PBE gives Zr2CN [P4/mmm] a density of states N(E) averaged over approximately E_F ± 0.2 eV of 0.254 states/eV per atom and a ⟨v_F⟩ of 7.911 10⁵ m/s.